Q: What does DFT-r2SCAN give for SrCaSnO4 (Cmcm) (remark: doubtful: the cell and its end members may not have kept one structure)?
A: The ΔH_mix relative to Sr2SnO4 (I4/mmm) and Ca2SnO4 (I4/mmm) is 10.15 meV/atom.